Computed values

Task: estimate the r2SCAN+rVV10 result for Sc3ZrRu2CuCd (C2/m).
Answer: energy of formation -0.4 eV per atom

Task: estimate the r²SCAN result for SrRu2Si (P21/m).
Answer: energy of formation -0.4 eV per atom